Formula	Symmetry	System	Method	Remark	Result
AgPdF6(111) surface	#2	terminated by 0.5 F (out of AgPdF2) over half a layer of F, half a layer of AgPdF2, half a layer of F, 2 F, AgPdF1.5 (out of AgPdF2) and 2 F	r²SCAN	-	filled surface states above valence top 0.15 eV; empty surface states below conduction bottom 0.19 eV; tensile surface stress averaged over directions 0.2 N/m
AgCuZnSnSe4	I-4	Sn vacancy, in the growth that favours it most	r2SCAN+rVV10 with HSE06 band edges	further charges may be stable	formation energy with Fermi level in mid gap 2.73 eV
CuMg2InS4	#121	Al_Mg, in the growth regime where the defect forms most readily	r2SCAN with HSE06 band edges	further charges may be stable	formation energy with Fermi level in mid gap 0.00 eV
Zr3Ni2PdAl3	P-62m	(10-10) surface, ending in half a plane of ZrPdAl over Al	r²SCAN	-	mean surface energy 2.13 J/m²; mean tensile surface stress averaged over directions 1.8 N/m
Mg2CdTe3	#9	Li_Mg, 4a site at (0.0, 0.25, 0.5)	r2SCAN+rVV10 with HSE06 band edges	further charges may be stable	zero phonon line (electron capture at charge 0) 2.20 eV; relaxation energy (electron capture at charge 0) 0.44 eV; mean phonon energy (electron capture at charge 0) 23 meV; lower bound on the Huang Rhys factor (electron capture at charge 0) 19.0; classical barrier to nonradiative capture (electron capture at charge 0) 1.76 eV; emission peak if radiative (electron capture at charge 0) 1.76 eV
potassium beryllium phosphate (KBePO4)	#33	Cl_O, lattice site 4a (0.25 0.04 0.23), growth environment most favourable for its incorporation	r2SCAN with HSE06 band edges	further charges may be stable	formation energy with Fermi level in mid gap 2.34 eV
lanthanum disulphide (LaS2)	#62	P_S, Wyckoff position 4c at (0.39, 0.25, 0.14)	r2SCAN with HSE06 band edges	further charges may be stable	transition level above valence band (+1/-1) 0.29 eV; transition level below conduction band (+1/-1) 1.02 eV
Pb2CdO2Br2	#12	-	r2SCAN+rVV10	-	exfoliation energy 22.4 meV/Å²; exfoliation energy 77 meV/atom; layer ionisation energy 6.12 eV; layer electron affinity 2.70 eV
CaV0.5Rh0.5O3	Pnma	random alloy	r2SCAN+U	-	mean sizes of spin moments in atomic spheres (Rh) 0.07 μB; mean sizes of spin moments in atomic spheres (V) 0.11 μB
ordered chalcopyrite zinc tin diphosphide	-	P_Sn, in the growth regime where the defect forms most readily	r2SCAN with HSE06 band edges	-	formation energy with Fermi level at valence band top (charge +1) 0.32 eV; formation energy with Fermi level at valence band top (charge 0) 1.58 eV; formation energy with Fermi level at valence band top (charge -1) 3.12 eV
beta-V4As3(20-1) surface	-	terminated by VAs over VAs2	r²SCAN	-	work function 4.4 eV
Y4RhIr2(10-11) surface	#166	terminated by Y over Ir, Y and Rh	r²SCAN	-	outer atoms move out from slab middle (Y) -0.05 Å
YCuO3(010) surface	#62	terminated by half a layer of Cu over O, from the bulk band edges	r²SCAN	-	ionization energy 7.3 eV
MoTeO6	R-3	Nb on Mo's site	HSE	-	transition level above valence band (+3/-1) 1.07 eV; transition level below conduction band (+3/-1) 1.80 eV
C12H10MgO5S(021) surface	#15	terminated by 2 H over half a layer of H2O2 and C2HO, from the bulk band edges	HSE	-	ionization energy 6.3 eV
copper(I) chromite (CuCrO2)	#166	(01-15) face, terminated by half a layer of Cu over CrO2	r2SCAN+U	-	outer atoms move out from slab middle (Cu) -0.67 Å